ScTiFe2C in P4/mmm, on the lattice of ScMnFe2C
functional: HSE03
net magnetic moment μ: 0.9 μ_B/atom

orthorhombic CoAuCu4 in Pmmm
functional: GGA-PBEsol
net magnetic moment μ: 0.3 μ_B/atom

monoclinic HfV2SnS8 in P2/m, constrained to the TiV2SnS8 lattice
functional: r2SCAN+D3(BJ)
net magnetic moment μ: 0.2 μ_B/atom

trigonal SrRuCoO6 in P312
functional: HSE06
net magnetic moment μ: 0.1 μ_B/atom

triclinic CrPtF6 in P-1, ferromagnetic
functional: r²SCAN
net magnetic moment μ: 0.2 μ_B/atom

tetragonal CoGaGe in P4/nmm
functional: r²SCAN
net magnetic moment μ: 0.2 μ_B/atom

tetragonal FeIr4In3 in P4/mmm
functional: PBEsol+SOC
net magnetic moment μ: 0.5 μ_B/atom

trigonal CsRbMgCrH6 in P3m1, ferromagnetic (10-10) sheets with alternating magnetization
functional: TASK
net magnetic moment μ: 0.0 μ_B/atom

tetragonal CrZn in P4/nmm, ↑↓↑↓ spin order
functional: HSE06
net magnetic moment μ: 0.0 μ_B/atom

monoclinic MnO4 in P2/m, ferromagnetic (100) sheets with alternating magnetization
functional: rev-vdW-DF2+SOC
net magnetic moment μ: 0.0 μ_B/atom

hexagonal GdScO3 (gadolinium scandate) in P63/mmc
functional: mTASK
net magnetic moment μ: 1.4 μ_B/atom

hexagonal MnGe (manganese monogermanide) in P6/mmm, ferromagnetic
functional: GGA-PBEsol
net magnetic moment μ: 0.9 μ_B/atom
lab value: MnGe (B20, P213): saturation moment per atom = 0.95 μB (in a saturating field, 5 K, approximate; field-induced technical saturation above about 13 T, helimagnet, magnetization curves)

cubic NbMnRuGa in F-43m, (001) in-plane biaxial strain of -1.5%
functional: GGA-PBEsol
net magnetic moment μ: 0.2 μ_B/atom

rhombohedral FeBr3 (ferric bromide) in R-3
functional: r2SCAN+SOC
remark: not the ground state
net magnetic moment μ: 1.2 μ_B/atom

tetragonal La2MnO4 in I4/mmm
functional: AM05
net magnetic moment μ: 0.5 μ_B/atom

MnN2O2 in P-3m1
functional: r2SCAN+rVV10
net magnetic moment μ: 0.6 μ_B/atom

triclinic C32H22CuN8O4S4 in P1, at p = 2 GPa
functional: rVV10+SOC
net magnetic moment μ: 0.0 μ_B/atom

tetragonal MnPd8 in I4/mmm, ferromagnetic (110) sheets with alternating magnetization
functional: HSE12s
net magnetic moment μ: 0.0 μ_B/atom

monoclinic Hf2ZrVSe8 in C2/m
functional: HSE06
net magnetic moment μ: 0.1 μ_B/atom

cubic Pt7Ni in Fm-3m, uniaxial strain ∥ [111]: -1%
functional: optB86b-vdW
net magnetic moment μ: 0.2 μ_B/atom

CsScMnCl6 in P312, on the lattice of CsScMnBr6
functional: GGA-PBEsol
net magnetic moment μ: 0.6 μ_B/atom

O in P41212, at 2 GPa
functional: r2SCAN+D3(BJ)
net magnetic moment μ: 1.0 μ_B/atom

tetragonal Mn3N2 (manganese(II) nitride) in I4/mmm, uniaxial strain ∥ [001]: -1.5%
functional: r²SCAN
remark: not the ground state
net magnetic moment μ: 1.7 μ_B/atom

rhombohedral Co4NiAg3 in R-3m, constrained to the Co4NiCu3 lattice
functional: AM05
net magnetic moment μ: 0.8 μ_B/atom